DFT results

| Crystal | System | Theory | Remark | Reaction energy of filling the O vacancy (negative if favourable) (from ½N2, charge 0 when empty and -1 when filled, Fermi level at the conduction band minimum) [eV] | Reaction energy of filling the O vacancy (negative if favourable) (from ½N2, charge +2 when empty and -1 when filled, Fermi level at the conduction band minimum) [eV] |
|---|---|---|---|---|---|
| one N atom replacing one O atom in a-InGaZnO4 at a reduced density of 5.24 g/cm³ | at an O site originally bonded to Ga at 1.84 Å, Ga at 1.84 Å, Zn at 2.04 Å | DFT (r2SCAN) | a learned potential made the glass; not checked against measurements, and a related check on crystals missed; one site in one model | 0.61 | -0.07 |